According to vdW-DF2, cubic ZrW2O8 in P213 has a formation energy from the elements of -2.85 eV atom⁻¹.

According to r²SCANh, Na2O2 in P-62m has a computed direct gap Eg^dir of 4.04 eV.

Measurements on In(OH)3 (Im-3) find a band gap of 5.15 eV. At the DD-r²SCANH with spin-orbit coupling level, In(OH)3 in R-3 (on the r2SCAN structure) shows a computed direct gap Eg^dir of 6.61 eV.

At the LDA level, CuHg(SeO3)2 in P21/c shows a lattice constant a of 7.480 Å, a b-axis lattice constant of 10.189 Å, a cell parameter along the c axis of 7.225 Å and an interaxial angle β of 94.17 °.

Experimentally, CrN (Fm-3m) has a formation enthalpy of -0.643 eV/atom (cubic). According to HSE06, B1 CrN has a formation energy from the elements of -0.80 eV atom⁻¹.

At the HSEsol level, Bi2CdS4 in C2/m shows a computed energy gap of 1.98 eV.

According to BEEF-vdW, Ca4LaO(BO3)3 in Cm has a bulk modulus of 88 GPa.

When CdS (P63mc) is measured, the band gap is 2.4 eV (bulk). According to mBJ, greenockite (CdS) (on the r2SCAN+rVV10 structure) has a computed energy gap of 2.67 eV.